r²SCAN-D4//PBE0-D3(BJ) gives the gas-phase reaction Ta(NtBu)(NEtMe)3 → Ta(NtBu)(NHMe)(NEtMe)2 + C2H4 (remark: not checked against measurements) a ΔH^‡(298 K), single step of 267.2 kJ/mol.

r²SCAN predicts that tetragonal P42/nmc Hf0.5Zr0.5O2 co-doped with V on 6.25% of cation sites and N on 3.12% of anion sites (stress-free, one quasi-random Hf15Zr15V2O62N2 cell) (remark: not checked against measurements; the tetragonal cell is distorted, and is tetragonal only on average; the atoms moved further after the cell was relaxed, which leaves some stress) has a computed electronic band gap (counting any defect levels) of 2.92 eV.